| compound | symmetry | case | theory | remark | result |
|---|---|---|---|---|---|
| monoclinic HfO2 | P21/c | Os on Hf's site, charge +3, spin 1/2, about C1 symmetry, nucleus: Hf with 7 O at 2.03 to 2.27 Å, 3.46 Å from the atom with the most spin | HSE06 | hardly checked against measurements for such a metal; the isotropic part lacks core polarization | smallest-magnitude principal value of the ¹⁷⁷Hf hyperfine tensor 13.8 MHz; ¹⁷⁷Hf A-tensor eigenvalue of intermediate magnitude 14.2 MHz; largest-magnitude principal value of the ¹⁷⁷Hf hyperfine tensor 19.7 MHz |
| the gas-phase silylation YCl3 + Si2Cl6 → Y(SiCl3)Cl2 + SiCl4 | - | - | PW6B95-D3(BJ)//ωB97X-D3(BJ) | not checked against measurements; the saddle lies below the separated products | Δ‡H at 298 K (singlet PES, referenced to separated reactants) 39.6 kJ/mol |